Calculated properties

Calculations on hexagonal MoAs2 [P6_3/mmc] with MACE-MPA-0 (machine-learned potential) (remark: doubtful: it relaxed to a cell whose proportions differ from the given one's by over 8%; without LO-TO splitting) yield a highest zone-center phonon of 264 cm⁻¹.
Calculations on rhombohedral AlBP2 [R3m] (at 4 GPa) with PET-OMat-S+D3(BJ) (machine-learned potential) (remark: without LO-TO splitting) yield a highest zone-center phonon of 740 cm⁻¹.
Calculations on Sc2VZnN [P4/mmm] with PET-OMat-S (machine-learned potential) (remark: without LO-TO splitting) yield a highest zone-center phonon of 628 cm⁻¹.
Calculations on trigonal Ga5InAs3Sb3 [P3m1] (+2.4% biaxial strain in the (0001) plane, other dimensions held) with N12 (remark: without LO-TO splitting) yield a highest zone-center phonon of 247 cm⁻¹.